Computed values

We ran PBEsol on r²SCAN geometries on a recoiling Sb atom in aluminum antimonide (No. 216) (individual trajectory, 144-atom cell, T = 0 K, struck atom bound to 4 Al atoms and given 13.1 eV of kinetic energy, directed about 3° from [111] and 68° from the direction of a bonding partner, Al atom 4.6 Å forward along the recoil axis at a lateral offset of 2.3 Å) (remark: not checked against measurements) and found that its potential energy over the perfect crystal's (at the trajectory's highest frame) is 9.47 eV. We ran HSE06 on r²SCAN geometries on a recoiling Te atom in antimony telluride (Bi2Te3-type, 3 Sb nearest neighbours, 140 atoms, 0 K, lattice fixed at r2SCAN+rVV10, PKA launched about 3° off [0001], 53° away from a bonded neighbour, passing 2.3 Å from the Te atom lying 3.8 Å ahead, one run with an 11.9 eV PKA) (remark: not checked against measurements) and found that its potential energy over the perfect crystal's (at the trajectory's highest frame) is 9.14 eV.